{"compound": "OH-terminated a-InGaZnO4, 6.9 OH/nm²", "system": "etch step *Ga + *OH + HF(g) + HF(g) → *Ga-F + HF(g) + H2O(g) (HF turning OH into H2O, with a second HF as the proton's relay, with its F going to Ga), surface area of 1.16 nm² per cell", "method": "r2SCAN+rVV10", "remark": "one patch of a glass that a learned potential made; the surface is metastable, as it has a lower form", "zero-point correction to the reaction energy (from the separated reactants to the separated products) [eV]": 0.00}
{"compound": "otherwise bare Si(001)-(2×1)", "system": "reaction SnH2* → Sn* + H2(g) (elimination from an adsorbed fragment; the group's H leaves with one of its own H atoms) bridging neighbouring atoms of two dimers in one row (Si and Si), A = 2.36 nm² per surface cell", "method": "r2SCAN+rVV10", "remark": "a state with two lone dangling bonds may have a lower, spin-polarized form", "zero-point correction to the reaction energy (to the separated products) [eV]": -0.08}
{"compound": "amorphous AlN", "system": "reaction Al-N + HF → Al-F + H-N of one molecule with one Al-N bond, at one 2.09 Å bond picked for a low transition state, with the attacked Al bonded to 4 N, and the leaving N to 4 Al at angles of 107°, 107° and 130° to the bond", "method": "r2SCAN+rVV10", "remark": "a learned potential made the glass; other bonds change too; the molecule falls apart with no barrier", "zero-point correction to the reaction energy (from the free gas and the empty glass) [eV]": 0.13}
{"compound": "otherwise clean Si0.5Ge0.5(001)-(2×1)", "system": "reaction Cl* + H* → HCl(g) (recombinative desorption) at neighbouring atoms of two dimers in one row (Si-Cl and Si-H), A = 2.46 nm² per surface cell", "method": "r2SCAN+rVV10", "remark": "one random arrangement of the alloy", "zero-point correction to the reaction energy (to the separated products) [eV]": -0.08}
{"compound": "α-cristobalite SiO2(101) with 4.9 single silanols per nm²", "system": "etch step (*CH2)2(*O)SiF + H(g) → (*CH2)(*O)SiF• + *CH3 (H• breaking the Si-C back bond, from the C side; CH2 in place of two of the site's O neighbours), 1.63 nm² cell", "method": "r2SCAN+rVV10", "remark": "the product probably lies well above its usual form", "zero-point correction to the reaction energy (from the separated reactants to the product) [eV]": 0.25}
{"compound": "bare monoclinic HfO2(-111)", "system": "ligand transfer O* + CCl4 → O-CCl3* + Cl*, which hands Cl to a top Hf atom (originally bonded to 6 O), 1.31 nm² cell", "method": "r2SCAN+rVV10", "remark": "the ligand ends on another atom", "zero-point correction to the reaction energy (from the separated reactants to the product) [eV]": 0.05}
{"compound": "hydrogenated amorphous silicon carbonitride (SiCN:H) with 39% H (modelled as Si36N22C28H54)", "system": "reaction Si-C + HBr → Si-Br + H-C of one molecule with one Si-C bond, at one 1.89 Å bond picked as typical, with the attacked Si bonded to 3 N and 1 C, and the leaving C to 2 H and 2 Si at angles of 107°, 110° and 115° to the bond", "method": "r2SCAN+rVV10", "remark": "the glass is a bond-switching model; the molecule splits at another bond first", "zero-point correction to the reaction energy (from the free gas and the empty glass) [eV]": 0.19}
{"compound": "clean Cu(110)", "system": "etch step Cl2(g) → 2 Cl (each on 2 Cu) (Cl2 breaking its Cl-Cl bond), surface area of 1.08 nm² per cell", "method": "r2SCAN+rVV10", "zero-point correction to the reaction energy (from the separated reactants to the product) [eV]": 0.02}